| formula | space group | case | functional | S (undoped, T = 300 K, τ⁻¹ ∝ DOS) [μV/K] |
|---|---|---|---|---|
| CsInBiSb | C2/m | temperature: 300 | scattering in proportion to the density of states in r²SCAN with spin-orbit coupling | -47 |